Calculated properties

Q: What does SevenNet-0 (machine-learned potential) give for a sheet of GeSb2SeTe3 (R3m) (1 layer) (remark: doubtful: it includes the strain energy of another functional's geometry)?
A: The formation energy is -0.18 eV atom⁻¹.

Task: estimate the MACE-MPA-0 (machine-learned potential) result for a neutral S vacancy (next to 3 W) in TaWS4 (P-6m2) (24-atom cell, from the pure elements) (remark: doubtful: it includes the strain energy of another functional's geometry).
Answer: E_f 3.05 eV

Task: estimate the HSE06@PBE result for the (10-11) surface of Li2ZrN2 (P-3m1) (10.0 Å film).
Answer: calculated smallest direct gap 2.578 eV

Q: What does PET-MAD-S 1.6 (machine-learned potential) give for CdHg2STe2 (P3m1) (remark: without LO-TO splitting)?
A: The ω_max(Γ) is 236 cm^-1.

Task: estimate the Stillinger-Weber (force field) result for Zn5S4Se (R3m).
Answer: cell volume per atom 20.4 A^3/atom

Task: estimate the DFT (PBEsol) result for the (0001) hcp lead surface (P6_3/mmc) (thickness t = 11.7 Å).
Answer: mean distance to the closest neighbouring atom 3.385 Å, vertical distance between the film's topmost and bottommost nuclei 8.547 Å and shortest interatomic distance 3.385 Å

Q: What does DFT (PBEsol) give for a neutral native arsenic interstitial in gallium arsenide (As-rich limit, 32-atom supercell)?
A: The E_f is 3.27 eV.

Q: What does DFT (PBEsol) give for the (001) Sc2TaNbO8 surface (Immm) (thickness t = 3.4 Å)?
A: The CBM depth below vacuum is 4.25 eV.

Task: estimate the DFT (PBEsol) result for the (100) rutile molybdenum dioxide surface (P4_2/mnm) (thickness t = 6.9 Å).
Answer: total magnetic moment per atom 0.08 Bohr magnetons per atom

Task: estimate the MS2 result for SrMg2FeH8 (P-3m1).
Answer: calculated smallest direct gap 2.741 eV

Q: What does DFT (r2SCAN) give for a sheet of Pt5S2Se8 (C2/m) (2 layers)?
A: The calculated band gap E_g is 0.45 eV.

Task: estimate the r2SCAN+rVV10 result for Ti3Co3SiGe2 (P-6).
Answer: total magnetic moment per atom 0.18 Bohr magnetons per atom

Q: What does DFT (PBEsol) give for neutral aluminum on the yttrium site in Y2Ni8GaAl (Cmmm) (vs. pure elements, 36 atoms/cell)?
A: The E_f is 1.74 eV.

Q: What does PBE+D3(BJ) give for an arsenic-on-phosphorus substitution in indium phosphide (1 out of 16) (remark: doubtful: it includes the strain energy of another functional's geometry)?
A: The substitutional energy is 0.07 eV.

Task: estimate the DFT (r2SCAN) result for a sheet of InGaTeSe.
Answer: formation energy -0.52 eV atom⁻¹

Task: estimate the DFT (r2SCAN) result for CsCl-type AlNi.
Answer: density of states within about 0.4 eV of the Fermi energy 0.434 states/eV per atom